Task: estimate the HSE06 ΔSCF on r2SCAN+rVV10 geometries result for an N atom (in C2H9N2Si; bonded to H, N and Si) of the adsorbed product of the step O-SiMe2(NMe2)* + N2H4 → O-SiMe2(NHNH2)* + HNMe2 (earlier: SiMe2(NMe2)2 binds at O-H and loses NMe2 as HNMe2) on OH-terminated α-cristobalite SiO2(101) bearing 4.9 single Si–OH groups per square nanometer (coverage 0.61 per nm²) (remark: not checked against measurements; the product may have lower forms).
Answer: N 1s binding energy shift relative to N bonded to 2 H and N in gas-phase N2H4 -0.96 eV